Crystal & Symmetry & Case & Theory & Remark & Substitution energy E$_{sub}$ [eV] \\
\hline
Ca$_{2}$Cl$_{2}$Te & #164 & selenium-for-tellurium substitution, 1 out of 6 & r2SCAN meta-GGA & - & -0.7 \\
Cl$_{6}$KV & #216 & molybdenum-for-vanadium substitution, 1 out of 4 & r2SCAN+rVV10 & - & 0.9 \\
La$_{2}$NTe & #66 & selenium-for-tellurium substitution, 1 out of 8 & HSE06 hybrid DFT & doubtful: it includes the strain energy of another functional's geometry & -0.2 \\
C$_{6}$NbZr$_{5}$ & #12 & nitrogen-for-carbon substitution (site 2 of 2), 1 out of 18 & N12 & - & -1.8 \\
AgMnTiS4 & Imma & Cu substituting for Ag, 1 in 4 & HSE06 hybrid DFT & doubtful: it includes the strain energy of another functional's geometry & -0.5 \\
Cl$_{5}$Fr$_{2}$OW & #107 & fluorine-for-oxygen substitution, 1 out of 4 & r2SCAN meta-GGA & - & 0.2 \\
yttrium hexaboride (YB$_{6}$) & #221 & fluorine-for-boron substitution, 1 out of 24 & DFT-LDA & doubtful: it includes the strain energy of another functional's geometry & -0.6 \\
chalcopyrite copper aluminium disulphide & #122 & palladium-for-aluminum substitution, 1 out of 8 & r2SCAN meta-GGA & - & 3.5 \\